DFT results

| formula | symmetry | system | functional | remark | result |
|---|---|---|---|---|---|
| Mg-Au compound Mg$_5$Au$_2$ | Ibam | - | DFT (r2SCAN) | - | volume per atom 19.4 Å3/atom |
| magnesium titanium molybdenum oxide Mg$_4$Ti$_5$MoO$_{16}$ | P1 | - | DFT (r2SCAN) | - | largest local moment 0.88 μ_B; magnetic polarization J 0.00 T; energy change from FM to the most stable non-FM ordering -27 meV per magnetic atom |
| Cu$_2$AuAsTe$_4$ | I$\bar{4}$2m | - | r2SCAN+rVV10 | - | modulus of elasticity in shear 20 GPa; Young's modulus of elasticity 54 GPa |
| Ag$_2$ZnGeTe$_4$ | I$\bar{4}$ | $\mathrm{V_{Ag}}^{0}$, Ag-rich chemical potentials | r2SCAN+rVV10 | - | defect formation enthalpy ΔH$_f$ 0.22 eV |
| potassium scandium sulfide KScS$_2$ | R$\bar{3}$m | - | G0W0 from r2SCAN | - | quasi-particle gap from single-shot GW 3.51 eV |
| barium mercury oxide BaHgO$_2$ | R$\bar{3}$m | - | r2SCAN+rVV10 | - | total magnetic moment per atom 0.00 Bohr magnetons per atom |
| DyCu7Al5 | Imm2, No. 44 | - | DFT (r2SCAN) | - | volume per atom 14.2 Å3/atom |
| lanthanum magnesium niobium oxide La$_2$MgNbO$_6$ | P2$_1$/c | $\mathrm{Pd_{i}}$ | DFT (r2SCAN) | - | binding energy of an extra palladium atom to the host lattice -4.02 eV; volume change on inserting one Pd atom 16.3 Å³; net spin moment change of the simulation cell after inserting one palladium atom -2 μ_B |
| palladium hydride Pd$_4$H$_3$ | R$\bar{3}$m | - | r2SCAN+rVV10 | - | modulus of elasticity in shear 41 GPa; Young's modulus of elasticity 113 GPa |
| Rb-Cu-Sn compound RbCuSn$_3$ | I4mm | (001)-oriented surface | RPBE | relaxed again to a volume 9% larger than its try's | E$_{ad}$ of O using RPBE 0.56 eV; ΔE_CO* (RPBE) -0.63 eV; ΔE_O* − ΔE_CO* from RPBE 1.19 eV |
| Cu$_2$ZnSnTe$_3$Se (10$\bar{1}$) surface | Cm | - | DFT (r2SCAN) | - | surface energy per unit area 0.38 J/m^2 |
| C15 PuPt$_2$ | - | - | DFT (r2SCAN) | the magnetic order is undecided | largest local moment 5.04 μ_B; magnetic polarization J 1.06 T; absolute DOS spin polarization at E$_F$ 52 % |
| orthorhombic perovskite bismuth indate | Pna2$_1$ | - | a search for hops corrected in HSE06 (with a learned potential, which alone relaxed some or all structures) | - | HSE06 migration barrier of interstitial Cu along the lowest-energy path 0.877 eV |
| Y4C5 | Pbam | (100) surface | DFT (r2SCAN) | - | vacuum work function 3.39 eV |
| Sc3TcGa2 | P-3m1, No. 164 | - | DFT (r2SCAN) | - | total magnetic moment per atom 0.00 Bohr magnetons per atom |
| In$_3$Al$_8$Sb$_{12}$As | P1 | - | HSEsol | - | total magnetic moment per atom 0.00 Bohr magnetons per atom |
| Pr-Au-Zn compound Pr$_2$Au$_5$Zn$_5$ | Pmmm | - | r2SCAN+rVV10 | - | bulk modulus 113 GPa |
| Cd$_7$Ga$_8$SnP$_8$S$_8$ | P1 | - | r2SCANh | - | calculated bandgap 1.47 eV |
| ordered Mg$_{0.75}$Hg$_{0.25}$Te | I$\bar{4}$2m | against: water | G0W0 from r2SCAN | - | quasi-particle gap from single-shot GW 2.81 eV |
| Ir2AsO6 | C2/m | - | DFT (PBEsol) | - | formation energy -0.78 eV/atom |
| Gd$_2$O$_2$(CO$_3$) (gadolinium dioxycarbonate) | Cmcm | - | DFT (r2SCAN) | - | ρ 6.67 g/cm³; energy relative to competing phases -38 meV atom⁻¹; cohesive energy E$_c$ 6.72 eV/atom |
| scandium zirconium nitride Sc$_8$ZrN$_6$ | R$\bar{3}$ | (2$\bar{1}$$\bar{1}$3)-oriented surface | DFT (r2SCAN) | - | surface energy per unit area 1.68 J/m^2 |
| Nb-In-Sn compound Nb$_{12}$InSn$_3$ | Pmmm | (100)-oriented surface | DFT (r2SCAN) | - | surface energy per unit area 2.04 J/m^2 |
| NbSe$_2$Cl$_2$ | P$\bar{1}$ | $\mathrm{Te_{Cl}}$ | r2SCAN+rVV10, against HSE06's band edges | - | acceptor CTL w.r.t. VBM 1.10 eV; min(E$_T$ − E$_V$, E$_C$ − E$_T$) for the deepest defect level 0.78 eV |